Computed values

HSE gives AlCd2NaS4 (I-42m) a calculated energy gap of 3.06 eV. r²SCAN gives PuRuB4 (Pbam) a net magnetization of 0.00 Bohr magnetons per atom. r²SCAN predicts that TaFe2Pd (P4/mmm) has a mean Bader charge on tantalum atoms of 1.15 e, a mean Bader charge on iron atoms of -0.07 e and a mean Bader charge on palladium atoms of -1.00 e. r²SCAN predicts that V3GeC (Cmcm) has a single-crystal elastic constant C11 of 342 GPa, a single-crystal elastic constant C12 of 165 GPa, a single-crystal elastic constant C13 of 146 GPa, a single-crystal elastic constant C22 of 256 GPa, a single-crystal elastic constant C23 of 146 GPa and a single-crystal elastic constant C33 of 432 GPa.